Simulation summary

## Ra2UF8 (C2/m)
r2SCAN+U results
net magnetic moment μ: 0.18 μB per atom

## orthorhombic Na2CuF5 (No. 44)
r2SCAN results
enthalpy of formation: -2.33 eV atom⁻¹

## trigonal CoAu3Al6 (No. 156)
r2SCAN results
N(EF) with SOC: 0.18 per eV per atom

## orthorhombic Ca7Ge3N2 (No. 65)
r2SCAN results
reflectivity at 450 nm: 38 %
reflectivity at 550 nm: 37 %
reflectivity at 633 nm: 38 %
reflectivity at 650 nm: 40 %

## CaMnOSe (Cmc21)
r2SCAN results
Pugh's ratio B/G: 2.16
longitudinal sound velocity vL: 5.11 km/s
shear sound velocity: 2.73 km/s
vm: 3.05 km/s
Debye temperature θD: 338 K
glass limit of κ_lat: 0.81 W/m·K

## rhombohedral K2Mn3Br2Cl6 (No. 166)
r2SCAN+U+rVV10 results
net magnetic moment μ: 0.00 μB per atom

## tetragonal W3RuIr2 (No. 123), Ru-99 Mossbauer data
r2SCAN results
Ru isomer shift δ (vs. Ru metal): 0.05 mm/s
Mössbauer quadrupole coupling of ruthenium: -0.02 mm/s
zz component of the Ru electric-field-gradient tensor in its principal axis system: -0.20 ×10²¹ V/m²
(Vxx − Vyy)/Vzz at the Ru site: 0.00

## rhombohedral Cs2CeCu3F12 (No. 166)
r2SCAN+U results
Cs 5p orbital occupancy per atom: 6.0
Cs 5p-band center vs. VBM (occupied states): -5.84 eV
Ce 5d orbital occupancy per atom: 1.2
Ce 5d-band center vs. VBM (occupied states): -3.57 eV
Ce 4f orbital occupancy per atom: 0.8
Ce 4f-band center vs. VBM (occupied states): -2.40 eV

## SnTa3S8 (P63mc)
r2SCAN results
Fermi-level density of states: 0.35 per eV per atom

## tetragonal YIrGa4Al (No. 123)
r2SCAN results
theoretical energy gap including spin-orbit interaction: 0.00 eV

## tetragonal Ru2MnGe (No. 123)
r2SCAN results
reflectivity at 450 nm: 50 %
reflectivity at 550 nm: 50 %
reflectivity at 633 nm: 51 %
reflectivity at 650 nm: 52 %

## monoclinic Ag(NO3)2 (No. 14)
r2SCAN+rVV10 results
Bader volume averaged over Ag sites: 16.4 Å³
Bader volume averaged over N sites: 5.6 Å³
Bader volume averaged over O sites: 13.3 Å³

## tetragonal K4Ru2OBr10 (No. 139)
HSE06 results
theoretical smallest valence-to-conduction band separation at the same k-point: 1.49 eV
theoretical energy gap including spin-orbit interaction: 1.35 eV

## monoclinic C6H6BNO4 (No. 14)
r2SCAN+rVV10 results
C 2p orbital occupancy per atom: 2.9
C 2p-band center vs. VBM (occupied states): -4.03 eV
H 1s orbital occupancy per atom: 0.6
H 1s-band center vs. VBM (occupied states): -5.56 eV
B 2p orbital occupancy per atom: 1.3
B 2p-band center vs. VBM (occupied states): -4.40 eV

## tetragonal Pd2CuBi (No. 123)
r2SCAN results
Bi 6p orbital occupancy per atom: 3.0
barycentre of the filled part of the Bi 6p band referenced to the Fermi energy: -3.91 eV

## HfMnGa5 (P4/mmm)
r2SCAN results
Ga 4p orbital occupancy per atom: 2.1
barycentre of the filled part of the Ga 4p band referenced to the Fermi energy: -4.00 eV